First-principles data

We ran r²SCAN+U shifted to the HSE06 gap on NiAlF5 in Immm and found that its onset of direct absorption at 10 per μm is 8.29 eV.